At the r²SCAN on HSE06 geometries level, the complex formed by S at the O position and the H interstitial in α-quartz silicon(IV) oxide [#154] (charge 0, spin 1/2, about C1 symmetry, nucleus: O with 2 Si at 1.60 to 1.61 Å, 2.4 Å from the atom with the most spin) (remark: this charge is never the stable one; in a test radical the isotropic part was over 25% off the all-electron value) shows an isotropic ¹⁷O HFCC of -30.0 MHz and a ¹⁷O dipolar hyperfine coupling T (A∥ = a_iso + 2T) of -3.95 MHz.